Computed values

LiSi₂BO₆ [I4̄2d] was studied in TASK, where its calculated Eg,dir^TASK − Eg,fund^TASK equals 0.04 eV.
Fe₂Co(101̄1) surface [P3̄m1] was studied in r2SCAN, where its WF equals 4.1 eV.
Rb₈WMo₈Sb₆TeO₄₈ [P1] was studied in HSEsol, where its ΔHf equals -1.9 eV atom⁻¹.
Within r2SCAN, Mn₃Ni₉Cd₈In [Pm] is found to have a ΔHf of 0.0 eV atom⁻¹.
Ba3SrTi6HO13 [Cmmm] was studied in r2SCAN, where its surface energy of the most stable facet and termination equals 0.40 J m⁻².
Within PBEsol, the (100) surface of Nb6O [C2/m] is found to have a surface energy σ of 2.5 J m⁻².
Zr₂Si₃Te [Cmcm] was studied in r²SCAN+rVV10, where its crystallographic density Dx equals 5.58 g/cm3, its atomisation energy per atom equals 5.62 eV atom⁻¹ and its Fermi-level density of states equals 0.216 per eV per atom.
Within r2SCAN, Cs₂CaCl₄(010) surface [Pnma] is found to have a surface energy σ of 0.1 J m⁻².
Within r²SCAN+rVV10, Ba₅In₄Sn₄Br₂ [R3̄m] is found to have a net spin moment of 0.0 μ_B/atom.
ZnBe(CN₂)₂(110) surface [I4̄2d] was studied in r2SCAN, where its surface energy σ equals 0.5 J m⁻².
Within r2SCAN, HfFe₂B₄ [Immm] is found to have a ΔHf of -0.5 eV atom⁻¹.
Within r2SCAN, MgCu4Sn-type LaMgNi₄ (remark: the magnetic order is undecided) is found to have a net spin moment of 0.1 μ_B/atom.
Rb2MgZn2Sn2S8 [C2] was studied in r2SCAN, where its net spin moment equals 0.0 μ_B/atom.
The (001) surface of TiNb2Co2NiSi3 [Pnma] (no spin) was studied in r2SCAN, where its surface energy σ equals 2.9 J m⁻².
Pd₃Pt₅Au₄ [P4/mmm] was studied in r2SCAN (remark: the magnetic order is undecided), where its largest atom-resolved magnetic moment equals 0.37 μ_B, its magnetisation μ0M equals 0.11 T, its magnitude of the spin polarisation P at the Fermi energy equals 20 % and its min(E_non-FM) − EFM equals 0.0 meV per magnetic atom.
Within the study of a defect (r²SCAN, against HSE06's band edges), a Hᵢ center in SrPbSeIF [P4/nmm] is found to have a formation energy of the defect with the Fermi level at mid-gap, under growth conditions that favour it of 1.84 eV.
LiCuMg11Zn15Te27 [R3m] was studied in r2SCAN, where its crystallographic density Dx equals 4.79 g/cm3 and its atomisation energy per atom equals 2.69 eV atom⁻¹.
uranyl metaborate [C2/c] was studied in HSE06, where its calculated smallest valence-to-conduction band separation at the same k-point equals 4.77 eV.
Bi31RuO48 [R3] was studied in r2SCAN (remark: the magnetic order is undecided), where its largest atom-resolved magnetic moment equals 0.60 μ_B, its magnetisation μ0M equals 0.01 T and its min(E_non-FM) − EFM equals 0.0 meV per magnetic atom.
Na₂MgSiS₄ [I4̄2m] was studied in HSE06, where its calculated smallest valence-to-conduction band separation at the same k-point equals 4.54 eV.
The (011) surface of Tb6InSi2 [Immm] was studied in r2SCAN, where its surface energy σ equals 1.2 J m⁻².
Within HSE06, as a correction to r²SCAN+rVV10, the (121) surface of TlAlO3 [Pnma] is found to have a HSE06 ionization potential of the most stable surface of 7.37 eV and an electron affinity (EA) from the HSE06 hybrid functional of 5.27 eV.
The (110) surface of La5NSe4 [P-1] was studied in r2SCAN, where its WF equals 2.2 eV.
SrLaN₃ [Cmcm] was studied in r2SCAN, where its cell volume per atom equals 17 Å3/atom.
Within r2SCAN, lutetium fluoride [P3̄c1] is found to have a net spin moment of 0.0 μ_B/atom.
Within HSE06, LiReO4 [P-1] is found to have a calculated smallest valence-to-conduction band separation at the same k-point of 5.48 eV.
Sr₂GeN₂ [P4₂/mbc] was studied in HSE06, where its calculated smallest valence-to-conduction band separation at the same k-point equals 0.33 eV and its calculated electronic band gap Eg with SOC included equals 0.32 eV.
Na₂SnS₃ [C2/m] was studied in r²SCAN+rVV10, where its cell volume per atom equals 21 Å3/atom.
CaZnO₂ [R3̄m] was studied in HSEsol, where its net spin moment equals 0.0 μ_B/atom.
Within PBEsol, Sc₃Cu₅ [P4/mmm] is found to have a bulk modulus B of 110 GPa.
Within r2SCAN, Ca₂PaN₃(111) surface [Cmcm] is found to have a surface energy σ of 0.7 J m⁻².
Within r²SCAN+rVV10, Ca₄Cd₂As₂Te₃ [P3̄m1] is found to have a bulk modulus B of 48 GPa.